Computed values

compound  space group  system  method  remark  result  experimental value
YZnSn  P63/mmc  Pb on the Sn site, 1 in 12  r2SCAN+SOC  doubtful: it includes the strain energy of another functional's geometry  substitutional energy 0.39 eV  -
MnFe2Ni2  C2/m  -  PET-OMat-S (machine-learned potential)  -  V/N 10.9 A^3/atom  -
ordered LaSe0.8S0.2  I4/mmm  (1 0 0) slab, 4.2 Å film  TASK  -  vacuum work function 1.35 eV  -
ordered Mg0.25Zn0.75O  C2/m  Ni on the Zn site (site 2 of 2), 16.7% Ni  DFT (LDA)  -  calculated occupied-unoccupied gap 0.000 eV  -
Mn6FeCo3Ge6  P312  -  DFT (PBEsol)  -  V/N 12.5 A^3/atom  -
La6Ru2Zn  C2/m  -  DFT (r2SCAN)  -  mean density of states in a window of roughly ±0.2 eV centred on EF 0.952 states/eV per atom  -
Cu2CrS4  I-42m  -  optB88-vdW  doubtful: it includes the strain energy of another functional's geometry  E_f -0.50 eV/atom  -
Hf6MnSn2  P-62m  neutral Hf vacancy (13-fold site), 27-atom cell  OFR2  doubtful: the average over energy may be far from the value at the Fermi level itself, and can even change the other way  mean density of states in a window of roughly ±0.4 eV centred on EF 0.863 states/eV per atom  -
ZrAuGa  P63mc  (11-20) surface, 6.5 Å film  AM05  -  vacuum work function 4.28 eV  -
CoSn  -  (10-10)-oriented film, about 10 Å thick, with Pb for the outermost Sn  PBEsol+SOC  -  vacuum work function 4.15 eV  -
Ag3PS4  Pmn21  Ca on the Ag site (site 2 of 2), 1 in 12  DFT (PBEsol)  -  substitutional energy -2.18 eV  -
ordered Ga1.5Al0.5NAs  Cm  neutral interstitial Al, 32-atom cell, from the pure elements  hybrid DFT (HSE06)  doubtful: it includes the strain energy of another functional's geometry  formation enthalpy 0.81 eV  -
Al5PSb4  R3m  -  r2SCAN+D4+SOC  doubtful: it includes the strain energy of another functional's geometry  E_f -0.28 eV/atom  -
rock-salt PbTe  -  (1 1 0) slab, 9.1 Å film  r2SCAN+rVV10  -  E_vac − E_CBM 3.78 eV  PbTe (cubic, Fm-3m): electron affinity 4.6 eV (298 K)
PdNi4  I4/mmm  (1 0 0) slab, 8.9 Å film  PET-OMat-S (machine-learned potential)  -  surface energy γ 2.11 J/m2  -
Ca3Mg2Ga4  C2/m  neutral Ca vacancy (11-fold site), 27-atom cell  DFT (r2SCAN)  -  mean density of states in a window of roughly ±0.4 eV centred on EF 0.430 states/eV per atom  -
CaAuAlGe  R3m  -  DFT (r2SCAN)  -  mean density of states in a window of roughly ±0.4 eV centred on EF 0.264 states/eV per atom  -
RbAlF2Cl2  P4/mmm  -  DFT (PBEsol)  -  c44 31.36 GPa; isotropic Poisson ratio (VRH) 0.238; polycrystalline P-wave velocity 5.628 km/s; polycrystalline shear wave velocity 3.301 km/s; θD^el 408.7 K  -
Hf4C3  R-3m  (11-20) slab, 8.2 Å film  DFT (r2SCAN)  -  surface energy γ 3.15 J/m2  -
TiPd2Au4  C2/m  (1 0 0) slab, 9.0 Å film  DFT (PBEsol)  -  vacuum work function 5.01 eV  -
Li6UO6  R-3m  Cl on the O site, 1 in 24  DFT (PBEsol)  -  substitutional energy 2.36 eV  -
Ag2In3  C2/m  (1 0 0) slab, 9.0 Å film  DFT (PBEsol)  -  surface energy γ 0.46 J/m2  -
SrBeAsH  P4/nmm  neutral As antisite on the Be site, 32-atom cell  DFT (r2SCAN)  doubtful  net spin magnetization integrated over the cell 0.258 μB; largest local spin magnetic moment μ_spin 0.053 μB  -
In2Sb4Se4Te5  Cm  -  HSEsol  -  calculated band gap Eg 0.40 eV  -